protolytic elimination of CH₄ from Sn(CH₃)I₃ + HI to form SnI₄ in the gas phase | ωB97X-D3(BJ) | entropy change of the reaction at 298 K and 1 bar -29.7 J/(mol K) | ZPE contribution to the enthalpy of reaction 9.5 kJ mol⁻¹
lone Sb adatom at a square-microfaceted A step on Al(111) | transition-state theory on RPBE with r²SCAN+rVV10's prefactor (remark: the same calculation in r2SCAN+rVV10 missed its lab check on barriers) | step-down hop rate per path at 25 °C 82000 s⁻¹ | step-down hop rate per path at 100 °C 2.5e+06 s⁻¹ | step-down hop rate per path at 250 °C 1.2e+08 s⁻¹ | step-down hop rate per path at 400 °C 1.1e+09 s⁻¹